PBEsol on HSE06 geometries gives O on N's site next to Si on Al's site in wurtzite AlN (space group P63mc) (charge +1, spin 1/2, about Cs symmetry, nucleus: Al with 4 N at 1.88 to 1.91 Å, 2.99 Å from the atom with the most spin, mean of 2 alike) (remark: this charge is never the stable one; the isotropic part lacks core polarization) a ²⁷Al isotropic hyperfine coupling constant of 7.41 MHz and a ²⁷Al dipolar hyperfine coupling b (A_∥ = a_iso + 2b) of 1.21 MHz.